Computed values

rhombohedral scandium aluminate (R3, rhombohedral) (R3-ordered, unlike-pair fraction 50%) was studied in MACE-MPA-0 (machine-learned potential), where its energy relative to the R32 order with 75% unlike pairs equals -7.863 meV/atom.
Within DFT-LDA, rhombohedral GaAlO3 (R-3, rhombohedral) (R-3-ordered, unlike-pair fraction 62%) (remark: doubtful: it includes the strain energy of another functional's geometry) is found to have an energy relative to the R32 order with 75% unlike pairs of 5.046 meV/atom.
rhombohedral InAlO3 (R32, rhombohedral) (R32-ordered, unlike-pair fraction 88%) was studied in r²SCAN (remark: doubtful: it includes the strain energy of another functional's geometry), where its energy relative to the R32 order with 75% unlike pairs equals 24.92 meV/atom.